At the HSE06 hybrid DFT level, B on C's site next to B on C's site in 3C-SiC (F-43m) (3C polytype, charge +1, spin 1/2, about Cs symmetry, nucleus: C with 4 Si at 1.89 to 1.90 Å, 2.97 Å from the atom with the most spin) (remark: probably depends on the cell's size) shows a ¹³C isotropic hyperfine parameter a_iso of 21.6 MHz, a b(¹³C) (where A∥ = a + 2b) of 12.1 MHz, a net unpaired spin inside the atomic Voronoi polyhedron of 0.118 electrons, a s-orbital spin population in the atom's PAW sphere of 0.005 electrons and a p-orbital spin population in the atom's PAW sphere of 0.072 electrons.
At the HSE06 hybrid DFT level, Mg on C's site next to S on C's site in C (Fd-3m) (charge -1, spin 1/2, about Cs symmetry, nucleus: C with 3 C at 1.50 to 1.52 Å and 1 S at 1.84 Å, 1.84 Å from the atom with the most spin) (remark: this charge is never the stable one; probably depends on the cell's size) shows a ¹³C isotropic hyperfine parameter a_iso of 191 MHz, a b(¹³C) (where A∥ = a + 2b) of 17.8 MHz, a net unpaired spin inside the atomic Voronoi polyhedron of 0.167 electrons, a s-orbital spin population in the atom's PAW sphere of 0.027 electrons and a p-orbital spin population in the atom's PAW sphere of 0.099 electrons.